First-principles data

* amorphous In-Ga-Zn oxide (In:Ga:Zn = 1:3:6), O atom (bonded to 1 Ga and 3 Zn; 3.66 Å from the defect) at an O vacancy (charge 0; the missing O was bonded to 1 In, 1 Ga and 2 Zn; nearest metals In at 1.6 Å, Ga at 1.9 Å, Zn at 2.1 Å, Zn at 2.1 Å and Zn at 3.5 Å): r2SCAN (remark: such values missed their lab check; a learned potential made the glass) ¹⁷O quadrupolar coupling constant C_Q 2.59 MHz, quadrupolar asymmetry 0.24
* amorphous 3:1:1 indium-gallium-zinc oxide, O atom (bonded to 2 In and 2 Ga at 1.85 to 2.33 Å), non-defective cell, melt-quench realization 8: r2SCAN (remark: such values missed their lab check; a learned potential made the glass) ¹⁷O quadrupolar coupling constant C_Q 1.98 MHz, quadrupolar asymmetry 0.61